Simulation summary

BaSrTe2 in P4/mmm, neutral Ba vacancy, 32-atom cell, from the pure elements by MACE-MPA-0 (machine-learned potential) -> formation energy 4.45 eV